First-principles data

When a (111) thin film of NbZn<sub>3</sub> (thickness ≈ 9 Å, Ag substituted for the outermost Zn) is calculated with DFT (PBEsol), the D(E) averaged from about 0.2 eV below to about 0.2 eV above E<sub>F</sub> is 0.818 states/eV per atom.